{"formula": "amorphous SiO2 with 4.1×10¹⁴ OH/cm²", "case": "reaction Ru(C6H6)(chd) → Ru(C6H6)* + chd (with further changes of bonds; Ru(C6H6)(chd) = (benzene)(1,3-cyclohexadiene)ruthenium), cell footprint 1.45 nm²", "xc": "optB88-vdW//r2SCAN+rVV10", "remark": "r2SCAN+rVV10 missed its lab check on barriers; a lower path may exist; one patch of a glass that a learned potential made; other bonds change too; the products lie above the transition state; the slab has a lower form", "energy barrier with respect to the adsorbed state [eV]": 1.62, "TS energy relative to separated reactants [eV]": 0.33}
{"formula": "amorphous Al2O3 with 7.2 OH per nm²", "case": "reaction O-[C3H9Si]* + Mo(NtBu)2(NMe2)2 → O-Mo(NtBu)2(NMe2)* + [C3H9Si]NMe2 (Mo(NtBu)2(NMe2)2 = bis(tert-butylimido)bis(dimethylamido)molybdenum) at a full inhibitor layer of (dimethylamino)trimethylsilane (bound by SiMe3(NMe2) + H* → SiC3H9* + C2H7N; 2.7 per nm²), 1.11 nm² cell", "xc": "HSE06-D3(BJ)//r2SCAN+rVV10", "remark": "not checked against measurements; crowded by its periodic images; one patch of a glass that a learned potential made; the slab has a lower form", "energy barrier with respect to the adsorbed state [eV]": 2.42}
{"formula": "otherwise hydrogen-terminated Si(110) surface", "case": "reaction I* + H* → HI(g) (recombinative desorption) at two bonded surface atoms (Si-I and Si-H), cell cross-section 1.25 nm² parallel to the surface", "xc": "r2SCAN+rVV10", "remark": "this method missed its lab check on barriers", "activation energy barrier (Ea) [eV]": 2.98}
{"formula": "amorphous HfO2 with 6.7 OH per nm²", "case": "reaction PH2(tBu) → PH(tBu)* + H* (PH2(tBu) = (tert-butyl)phosphine), 1.19 nm² cell", "xc": "HSE06-D3(BJ)//r2SCAN+rVV10", "remark": "r2SCAN+rVV10 missed its lab check on barriers; from a constrained structure, not a true saddle; one patch of a glass that a learned potential made", "energy barrier with respect to the adsorbed state [eV]": 2.02, "TS energy relative to separated reactants [eV]": 0.80}
{"formula": "a-Si3N4 with an areal density of 4.3 per nm² for NH2 and 4.3 per nm² for NH", "case": "reaction N-H* + Hf(NEtMe)4 → N-Hf(NEtMe)3* + HNEtMe (Hf(NEtMe)4 = tetrakis(ethylmethylamido)hafnium) at a full inhibitor layer of butanal (bound by butanal → C4H8O*; 0.9 per nm²), cell footprint 1.16 nm²", "xc": "optB88-vdW//r2SCAN+rVV10", "remark": "not checked against measurements; crowded by its periodic images; its edge-sharing tetrahedra may be unusually reactive; one patch of a glass that a learned potential made; the slab has a lower form", "energy barrier with respect to the adsorbed state [eV]": 0.70}
{"formula": "bare TiN(100) surface", "case": "reaction [C5H7O2]* + MoCl5 → Cl* + [C5H7O2]MoCl4* at a full inhibitor layer of acetylacetone (enol) (bound by Hacac → C5H7O2* + ½ H2; 3.4 per nm²), cell footprint 1.78 nm²", "xc": "r2SCAN+rVV10", "remark": "not checked against measurements; from a constrained structure, not a true saddle; the adsorbed precursor is ionized, so this holds only at about one per cell", "energy barrier with respect to the adsorbed state [eV]": 2.26}
{"formula": "H-covered Si(001)-2×1", "case": "reaction SnCl2(g) + H* → SnHCl2* (insertion in a surface bond) at a surface Ge atom next to Si, 2.36 nm² cell", "xc": "HSE06-D3(BJ)//r2SCAN+rVV10 with a ωB97M-V cluster correction", "remark": "not checked against measurements", "ΔE‡ relative to the adsorbed reactants [eV]": 1.57, "ETS relative to the separated reactants [eV]": 0.86, "backward energy barrier [eV]": 1.63, "overall barrier Eb (biggest climb from any state to a downstream state in the energy diagram) [eV]": 1.57}
{"formula": "bare Si(001)-2×1 surface", "case": "reaction SiH3CH3(g) → SiH2CH3* + H* (dissociative adsorption; SiH2CH3 goes to the Si atom and H to the Ga atom) at the two atoms of one dimer (bare Si and bare Ga), cell cross-section 2.36 nm² parallel to the surface", "xc": "RPBE//r2SCAN+rVV10", "remark": "r2SCAN+rVV10 missed its lab check on barriers; a lower path may exist", "activation energy with respect to the adsorbed reactant [eV]": 0.66, "transition state energy with respect to the isolated reactants [eV]": 0.72, "activation energy for the back reaction [eV]": 1.50, "max(Ej − Ei) over all states i and later states j of the reaction path [eV]": 0.72}
{"formula": "Ge(100)-(2×1), with one H on each dimer atom", "case": "reaction Ge-H* + TiCl4 → Ge-TiCl3* + HCl (ligand exchange on a hydrogen-ended surface), 1.28 nm² cell", "xc": "HSE06-D3(BJ)//r2SCAN+rVV10 with a ωB97M-V cluster correction", "remark": "not checked against measurements", "activation energy with respect to the adsorbed reactant [eV]": 1.50, "transition state energy with respect to the isolated reactants [eV]": 0.91, "backward barrier from the adsorbed products [eV]": 0.56, "effective energy barrier including the desorption step (largest climb from any state to any later state) [eV]": 1.50}
{"formula": "H-covered 4H-SiC(0001) with bilayer steps, apart from the reacting sites", "case": "reaction BH3(g) → BH2* + H* (dissociative adsorption; BH2 goes to the C atom and H to the Si atom) at an atom of a step's edge and a top atom bonded to it (bare C and bare Si), cell cross-section 2.62 nm² parallel to the surface", "xc": "r2SCAN+rVV10", "remark": "this method missed its lab check on barriers; no saddle was found; the barrier from the intact adsorbed state is unknown", "E_act, measured from the start of the reaction coordinate [eV]": 0.00}
{"formula": "bare C54-TiSi2(001) slab", "case": "reaction Ru(cymene)(chd) → C16H21Ru* + H* (by C-H scission; Ru(cymene)(chd) = (1,3-cyclohexadiene)(p-cymene)ruthenium), cell footprint 1.57 nm²", "xc": "r2SCAN+rVV10", "remark": "this method missed its lab check on barriers; a higher saddle may lie on the way; the adsorbed molecule has a nearly broken bond; the slab has a lower form", "energy barrier with respect to the adsorbed state [eV]": 0.36}